Calculations on the reaction H2S(g) → SH* + H* (dissociative adsorption; SH goes to the Ga atom and H to the As atom) at two bonded surface atoms (bare Ga and bare As) on clean (111)A surface of GaAs with 2×2 reconstruction (1.66 nm² cell) with r2SCAN+rVV10 yield a length of the new S-Ga bond in the product of 2.25 Å and a length of the new H-As bond in the product of 1.51 Å.